First-principles data

- (100)-oriented Si slab with a 2×1 reconstruction and every dimer atom singly terminated by F, one impact of a neutral 35 eV Ar atom, incident along the normal, aimed at a point 0.1 Å from the highest Si atom, on a line that passes 0.59 Å from F 1.5 Å above the top and 0.10 Å from Si at the top, slab at 0 K, depths below the host's highest atom, negative above it: r2SCAN molecular dynamics (remark: one trajectory, not a mean) gain in potential energy (at 258.1 fs) 18.52 eV, gain in potential energy (at 341.6 fs) 14.20 eV